compound	symmetry	case	theory	result
NiAs-type AlP	P6_3/mmc, hexagonal	-	HSE06	density of states within about 0.4 eV of the Fermi level 0.114 states/eV per atom
Ba3SrNb2O9	P-3m1	Mg substituting for Nb, 1 in 4	PBEsol	net spin moment of the cell 2.992 μB; largest spin moment on one atom 0.707 μB